Calculations on gaseous AlMe2(NCO) with PBE0-D3(BJ) yield a distance from the central Al to the ligand C atom of 1.941 Å, a distance from the central Al to the ligand N atom of 1.783 Å, a q(Al) of the central atom, IAO of 1.26 e and a QTAIM charge on the central Al of 2.36 e.
Calculations on the reactant complex of the gas-phase ligand exchange Pt(MeCp)(CH3)3 + AlH3 → PtH(CH3)3 + AlH2(MeCp) (spin-zero state) with ωB97X-D3(BJ) yield an Al-C internuclear distance for the bond formed in going from reactants to products of 2.96 Å and an Al–C Mayer BO (bond made in the reaction) of 0.06.
With ωB97X-D3(BJ), we obtain for gaseous AlMe(OSiH3)⁻ (singlet, anion of: methyl(siloxo)aluminium) a distance between Al and C of 2.055 Å, a distance between Al and O of 1.813 Å and a θ(C–Al–O) of 98 degrees.
Calculations on gaseous AlMe2(NHtBu) (name: (tert-butylamido)dimethylaluminium) with ωB97X-D3(BJ) yield an Al–C distance (center to ligand) of 1.955 Å, a distance between Al and N of 1.780 Å, a θ(C–Al–C) of 121 degrees, a minimum bond angle θ(C–Al–N) of 115 degrees and a θ_max(C–Al–N) of 124 degrees.
Calculations on the gas-phase ligand exchange Al(CH3CH(CH3)O)(CH3)2 + Zn(C2H5)2 → Al(CH3CH(CH3)O)(C2H5)(CH3) + Zn(C2H5)(CH3) with ωB97X-D3(BJ) yield an Al-C distance (new bond, first product) of 1.95 Å, an Al–C Mayer bond order in the first product (new bond) of 1.04, a first product's Hirshfeld charge on aluminum of 0.60 e, a newly formed Zn–C bond distance in product 2 of 1.94 Å, a Mayer bond index for the Zn-C bond formed in the second product of 1.01 and a Hirshfeld charge of the zinc atom in the second product of 0.48 e.
Calculations on an intermediate in the gas-phase ligand-exchange reaction Al(CH3)2Cl + AlH3 → AlH(CH3)Cl + AlH2(CH3) (singlet, both breaking and forming bonds present) with ωB97X-D3(BJ) yield an Al-C internuclear distance for the bond formed in going from reactants to products of 2.13 Å and an Al–C Mayer BO (bond made in the reaction) of 0.59.
With ωB97X-D3(BJ), we obtain for the transition state for gas-phase ligand exchange between AlH(CH3)2 and SiH2I2 to give AlH(CH3)I and SiH2ICH3 (singlet reaction channel) a breaking aluminum–carbon bond distance of 2.11 Å, an Al-C Mayer bond order (breaking bond) of 0.55, a breaking silicon–iodine bond distance of 2.66 Å, a Si-I Mayer bond order (breaking bond) of 0.72, a distance between the Al and I atoms of the bond being made of 2.60 Å and a forming-bond Al-I Mayer BO of 0.65.
With ωB97X-D3(BJ), we obtain for the reactant complex of the gas-phase ligand exchange Ir(EtCp)(chd) + Al(CH3)3 → Ir(CH3)(chd) + Al(EtCp)(CH3)2 (singlet; chd: 1,3-cyclohexadiene) an Al-C internuclear distance for the bond formed in going from reactants to products of 2.99 Å and an Al–C Mayer BO (bond made in the reaction) of 0.12.
Calculations on the product adduct in the gas-phase ligand-exchange reaction of AlH(CH3)2 with BCl3 to give AlH(CH3)Cl and BCl2CH3 (spin-zero state) with ωB97X-D3(BJ) yield a scissile Al–C bond distance of 3.62 Å, a Mayer bond order of the Al–C bond broken in the reaction of 0.00, a scissile B–Cl bond distance of 3.81 Å, a Mayer bond order of the B–Cl bond broken in the reaction of 0.00, an Al-Cl internuclear distance for the bond formed in going from reactants to products of 2.09 Å and an Al–Cl Mayer BO (bond made in the reaction) of 1.19.
Calculations on gaseous AlMe(NEtMe)⁺ (singlet, cation of: (ethylmethylamido)(methyl)aluminium) with ωB97X-D3(BJ) yield an Al–C distance (center to ligand) of 1.904 Å, a distance between Al and N of 1.727 Å and a θ(C–Al–N) of 167 degrees.
Calculations on the saddle point of the gas-phase Al(CH3)3 + SiCl(OSiH3)3 → Al(CH3)2Cl + Si(CH3)(OSiH3)3 reaction (singlet path; second reactant: a molecular model of a chloride; surface modeled: silica) with ωB97X-D3(BJ) yield a breaking aluminum–carbon bond distance of 2.06 Å, an Al-C Mayer bond order (breaking bond) of 0.67, a breaking silicon–chlorine bond distance of 2.22 Å, a Si-Cl Mayer bond order (breaking bond) of 0.70, a distance between the Al and Cl atoms of the bond being made of 2.32 Å and a forming-bond Al-Cl Mayer BO of 0.54.
With PBE0-D3(BJ), we obtain for gaseous Al(Me-amd)(C2H5)2 (Me-amd: N,N'-dimethylacetamidinate) a central Al to ligand C bond distance of 1.97 Å, a central Al to ligand N bond distance of 1.941 Å, a partial charge on the central Al from intrinsic atomic orbitals of 1.12 e and a Bader charge of the central Al atom of 2.37 e.